Calculated properties

We ran r²SCAN on C1 Ge4 Si2 Sn3 (C2) and found that its density is 5.319 g/cm³, its mean distance to the nearest neighbour is 2.258 Å, its lattice constant a is 12.36 Å, its lattice constant b is 5.655 Å, its lattice constant c is 8.878 Å and its β of the conventional cell is 134.0 °.